compound & space group & system & theory & result \\
\hline
Pt$_{3}$Ge$_{2}$ & Pnma & H interstitial defect & r2SCAN & binding energy E$_{b}$ of one inserted H atom -0.74 eV; relaxation volume Ω$_{rel}$ of an interstitial hydrogen atom 4.6 Å³; total magnetic moment of the cell with one extra H atom relative to the pristine cell 0.00 μB \\
Na$_{7}$EuBe$_{8}$SiO$_{32}$As$_{7}$ & P1 & - & r2SCAN & modulus of rigidity (G) 40 GPa; modulus of elasticity in tension 100 GPa \\